Calculations on one He atom in vitreous AlN (at one cell's lowest site, centred 2.28 Å from the nearest atom of the undisturbed glass, closest contact He to Al 2.32 Å) with r2SCAN on r2SCAN+rVV10 geometries (remark: not checked against measurements; a learned potential made the glass) yield an E(host + dissolved gas) − E(host) − E(free gas) of 0.65 eV.

Calculations on a Ga atom (neighbours O at 1.80, 1.86 and 1.97 Å; H at 1.56 Å; nearest metal Zn at 2.78 Å; 1.56 Å from the defect) at interstitial H (charge -1; as H on metal; nearest metals Ga at 1.6 Å, Zn at 2.4 Å, Ga at 3.3 Å, Zn at 3.4 Å and Zn at 3.5 Å) in low-density a-InGaZnO4 (ρ = 4.75 g/cm³) with DFT (r2SCAN) (remark: not checked against measurements; a learned potential made the glass; usually not the lowest form at this charge; without the cell's charged background, about 0.2 eV higher per unit of positive charge; with the core hole its sign may differ) yield a Ga 1s XPS binding energy shift (initial-state approximation) referenced to the mean of all Ga sites in the defect-free film of -0.30 eV and an initial-state Ga 1s core-level binding energy shift relative to the same atom in the defect-free structure of -0.44 eV.

With transition-state theory on ωB97M-V//PBE0-D3(BJ), we obtain for the gas-phase reaction SiF3(OMe) → SiHF3 + HCHO (remark: not checked against measurements) a log10[k∞(200 °C)/s⁻¹] of -24.5, a log10[k∞(300 °C)/s⁻¹] of -18.0 and a log10[k∞(400 °C)/s⁻¹] of -13.3.

With DFT (r2SCAN), we obtain for an O atom (bonded to 1 In and 3 Zn; 3.35 Å from the defect) at interstitial H (charge +1; as a hydroxyl; nearest metals Zn at 2.3 Å, Zn at 2.3 Å, Zn at 2.7 Å, Zn at 2.7 Å and Ga at 2.8 Å) in amorphous In-Ga-Zn oxide (In:Ga:Zn = 2:1:3) (remark: not checked against measurements; a learned potential made the glass; without the cell's charged background, about 0.2 eV higher per unit of positive charge; with the core hole its sign may differ) an O 1s XPS binding energy shift (initial-state approximation) referenced to the mean of all O sites in the defect-free film of 0.15 eV and an initial-state O 1s core-level binding energy shift relative to the same atom in the defect-free structure of 0.42 eV.

Calculations on an In atom (bonded to 5 O; 2.41 Å from the defect) at an O vacancy (charge +2; the missing O was bonded to 1 In, 1 Ga and 2 Zn; nearest metals Ga at 1.9 Å, In at 2.4 Å, Zn at 2.4 Å, Zn at 2.9 Å and Zn at 3.0 Å) in amorphous multicomponent oxide with In, Ga and Zn cations in a mole ratio of 3:1:2 with HSE06 on r2SCAN geometries (remark: such values missed their lab check, which had only other elements; a learned potential made the glass; includes a lasting rearrangement of the glass) yield an indium-115 quadrupolar coupling C_Q of -298 MHz.

With DFT-PBEsol, we obtain for wurtzite Al0.75Sc0.25N doped with 8.33% La on the cation sites ((0001) film at -2% biaxial strain, one quasi-random Al32Sc12La4N48 cell) (remark: the same calculation in r2SCAN+rVV10 missed its lab check) a kt² of 11.6 %.

Calculations on a vacancy on Al's site in zinc-blende AlP in F-43m (charge -3, no free-carrier scattering, 1e20 defects/cm³, 300 K, relaxation-time approximation) with HSE06 (partly with r2SCAN force constants) + T-matrix and Boltzmann transport (remark: the same calculation in r2SCAN missed its lab check on dopants that give free carriers; the defect's scattering is probably a little low; the change in the bonds probably reaches beyond the atoms calculated; a lower structure may have been missed; this charge state may not be the stable one) yield a frequency at which the cumulative κL reaches 50% of its total of 2.1 THz and a phonon mean free path Λ corresponding to a normalized cumulative thermal conductivity of 50% of 290 nm.

With r2SCAN+rVV10, we obtain for a slab model of the orthorhombic Pca21 HfO2 (101) surface (free-standing, 8 cation layers) (polar axis c, with 3 × (O added as a peroxide) on each face per 36 Å² cell) (remark: not checked against measurements; it may have no barrier to the lower form; only metastable) an average bond length d_avg of O coordinated to 3 metal atoms at the surface with positive polarization charge of 2.08 Å, an average Bader charge on O atoms bonded to 3 cations at the positively polarized surface of -1.31 e, a mean bond length of peroxide O bound to 1 cation (at the polarization's positive face) of 2.04 Å, a mean Bader charge of peroxide O bound to 1 cation (at the polarization's positive face) of -0.56 e, a mean bond length of peroxide O bound to 2 cations (at the polarization's positive face) of 2.16 Å and a mean Bader charge of peroxide O bound to 2 cations (at the polarization's positive face) of -0.67 e.

Calculations on the reaction Ru(CH2CHCHCH2)(PhEt)(g) + 12 (CH3)2NNH2(g) → Ru(s) + 12 CH3NCH2(g) + 12 HCN(g) + 20 H2(g) (PhEt: ethylbenzene) with RPBE//rev-vdW-DF2 (remark: this method missed its lab check, putting depositions too far uphill) yield a ΔE_elec of reaction of 16.66 eV, a reaction free energy at 200 °C with each gas at 1 bar of -10.74 eV, a reaction free energy at 300 °C with each gas at 1 bar of -15.23 eV and a reaction free energy at 400 °C with each gas at 1 bar of -19.79 eV.

With r2SCAN+rVV10, we obtain for Zn-doped polar orthorhombic Hf0.5Zr0.5O2 (Pca2₁) with Zn on 6.25% of cation sites and charge-compensating vacancies on 3.12% of O sites (stress-free, one quasi-random Hf15Zr15Zn2O62 cell, uniform polarization reversal with oxygen crossing the cation planes, through Pbcm) (remark: this method missed its lab check; real films switch at far lower fields) an intrinsic coercive field from max. dE/dP along the path, forward switching of 20.4 MV/cm and a theoretical intrinsic coercivity from the steepest slope of the polarization-reversal path, backward of 13.5 MV/cm.

Calculations on the elementary step CCHCHCHC* + * → CCHCHCC* + H* on Mo(110) with RPBE//rev-vdW-DF2 (remark: not checked against measurements) yield a reaction energy with each species adsorbed separately of -0.30 eV.

Calculations on Ni2In3 in P-3m1, trigonal with DFT-PBEsol (remark: not checked against measurements) yield a (ħω_p,a)² of 30.6 eV² and a squared Drude plasma frequency (ħω_p)² along c of 18.9 eV².

Calculations on the gas-phase dissociative electron attachment e⁻ + TiCl(OMe)2 → Ti(OMe)2 + Cl⁻ with r2SCAN-D4//ωB97X-D3(BJ) (remark: not checked against measurements) yield a reaction threshold energy from thermochemistry at 0 K of 1.45 eV.

Calculations on RhF5(ads) on Rh(111) with detailed balance with unit sticking on optB88-vdW//rev-vdW-DF2 (remark: the same calculation in rev-vdW-DF2 missed its lab check on binding energies) yield a log10 k_des(200 °C) in s⁻¹ of -32.6, a log10 k_des(300 °C) in s⁻¹ of -23.8 and a log10 k_des(400 °C) in s⁻¹ of -17.6.

Calculations on rhodium silicide in Pnma, orthorhombic (r2SCAN structure, axes b < a < c) with r2SCAN with spin–orbit coupling yield a (ρ₀λ)_a, constant mean free path of 109 ×10⁻¹⁶ Ω m², a b-axis ρ₀λ figure of merit in the constant-mean-free-path approximation of 16.4 ×10⁻¹⁶ Ω m², a resistivity–mean free path product for transport along c, constant-λ approximation of 31.6 ×10⁻¹⁶ Ω m² and a resistivity × mean free path (constant MFP, based on direction-averaged conductivity) of 29.4 ×10⁻¹⁶ Ω m².

With PBE0-D3(BJ) on r2SCAN+rVV10 geometries, we obtain for one Ne atom in amorphous HfSiO4 (at one cell's lowest site, centred 3.07 Å from the nearest atom of the undisturbed glass, closest contact Ne to O 3.09 Å) (remark: not checked against measurements; a learned potential made the glass) an E(host + dissolved gas) − E(host) − E(free gas) of -0.11 eV.

With r2SCAN+rVV10, we obtain for the reaction O-H* + Ru(acac)2(CO)2 → O-Ru(acac)(CO)2* + Hacac (Ru(acac)2(CO)2 = bis(acetylacetonato)dicarbonylruthenium) on a-WO3 surface (4.1 OH nm⁻²) representing the native oxide of tungsten (1.46 nm² cell) (remark: one patch of a glass that a learned potential made) a Ru–O bond length of the newly formed bond in the product of 2.06 Å.

With transition-state theory on optB88-vdW//r2SCAN+rVV10 (no better than guessing on published processes), we obtain for the initial uptake of bis(cyclopentadienyl)dimethylhafnium with no inhibitor on bare copper(111) versus amorphous Al2O3, OH coverage 7.2 nm⁻² (precursor at 10 Pa) (remark: r2SCAN+rVV10 missed its lab check on sticking probabilities; first steps on ideal surfaces, not a film's selectivity; one patch of a glass that a learned potential made; the limits are for a further step that takes 1 s or no time; the slab has a lower form; this approach missed its lab check on selectivity; uptake on Cu(111) may be too high) a lower limit of log10 of the uptake-rate ratio Cu(111)/Al2O3 at 150 °C of -11.8, a lower limit of log10 of the uptake-rate ratio Cu(111)/Al2O3 at 250 °C of -10.9, a lower limit of log10 of the uptake-rate ratio Cu(111)/Al2O3 at 350 °C of -9.8, an orders of magnitude by which uptake on Cu(111) is faster than on Al2O3 at 150 °C, upper limit of -6.1, an orders of magnitude by which uptake on Cu(111) is faster than on Al2O3 at 250 °C, upper limit of -6.0 and an orders of magnitude by which uptake on Cu(111) is faster than on Al2O3 at 350 °C, upper limit of -5.7.

With scalar-relativistic r2SCAN, we obtain for an isolated Fe⁰–Sb⁰ atom pair (lowest electronic state found) a splitting between the two lowest-energy electron configurations found (R = 2 Å) of 0.07 eV and a splitting between the two lowest-energy electron configurations found (R = 2.2 Å) of 0.12 eV.

With r2SCAN+rVV10, we obtain for the reaction O-H* + BCl3 → O-BCl2* + HCl (first ligand exchange) on hydroxyl-covered α-Al2O3(0001) surface bearing 15.3 bridging OH groups nm⁻² (1.37 nm² cell) (remark: other bonds change too) a ZPE contribution to the overall reaction energy, with reactants and products both at infinite separation of -0.12 eV.

Calculations on an extra Na atom in OSG (SiCOH) with a methyl group on every Si (Fermi level at mid-gap) with r2SCAN+rVV10 on r2SCAN geometries (remark: not checked against measurements; the glass is a bond-switching model) yield a stable charge state q of 1 e.

Calculations on SOCl2 adsorbed on hydroxylated monoclinic ZrO2(-111), with 4.5 bridging OH per nm² (coverage 0.75 per nm², reacted: split into SO (on O and Zr), HCl (with H from the surface, on Zr) and Cl (on Zr), 2 S-Cl bonds opened) with ωB97M-V//r2SCAN+rVV10 (remark: not checked against measurements; other products may be lower) yield a reaction energy for chemisorption from the gas, with reaction at the surface (negative = exothermic) of -3.28 eV.

With r2SCAN+rVV10, we obtain for the reaction La-O + H2O → La-OH + H-O of one molecule with one La-O bond in vitreous LaAlO3 (at one 2.5 Å bond picked as typical, with the attacked La bonded to 8 O, and the leaving O to 1 Al and 3 La at angles of 92°, 98° and 104° to the bond) (remark: a learned potential made the glass; other bonds change too) a zero-point vibrational energy correction for the pre-reactive complex with respect to the separated molecule and glass of 0.11 eV.

Calculations on the band of the N-C stretch of CH2 bonded to C and N (mixed with the N-C stretch of CH3 bonded to N; skeletal bend at Hf bonded to three N and Si; the higher in wavenumber of 2 such; 3 modes per cell) at the reacting site after the step Si-H* + Hf(NEtMe)4 → Si-Hf(NEtMe)3* + HNEtMe on Si(100)-(2×1) with the dangling bond of each dimer atom saturated by H (1.2 nm² cell) with DFT-PBEsol (remark: not checked against measurements; the product may have lower forms) yield an out-of-plane IR intensity per cell of 8.3 km/mol.